Computed values

Task: estimate the DFT (PBEsol) result for CuFeV2O7 (C2) (+1.6% isotropic strain within the (010) plane).
Answer: magnetization M 0.45 μ_B/atom